compound & space group & method & remark & magnetic moment [μB per atom] \\
\hline
TaCN$_3$ & No. 62 & r2SCAN+rVV10 & - & 0.00 \\
Mo$_2$Sc$_4$C$_3$O$_3$ & No. 164 & r2SCAN meta-GGA & - & 0.00 \\
CoMnNb & No. 74 & r2SCAN meta-GGA & - & 0.00 \\
Fe$_2$LiRbO$_4$ & No. 182 & r2SCAN+U & - & 0.00 \\
BeMgS$_2$ & No. 31 & r2SCAN+rVV10 & - & 0.00 \\
W2CrCu3 & P1 & r2SCAN meta-GGA & - & 0.05 \\
LaTiAs2 & R-3m & r2SCAN+rVV10 & the magnetic order is undecided & 0.00 \\
Fe$_2$SiO$_3$Se & No. 139 & r2SCAN+rVV10 & - & 0.00 \\
Ba$_5$C$_2$F$_2$ & No. 139 & r2SCAN meta-GGA & the magnetic order is undecided & 0.27 \\
Cu$_2$YO$_4$ & No. 15 & r2SCAN+U & - & 0.00 \\
VAlMgO$_4$ & No. 63 & r2SCAN meta-GGA & - & 0.00 \\
CsAgMoS4 & P4/n & r2SCAN+rVV10 & - & 0.00 \\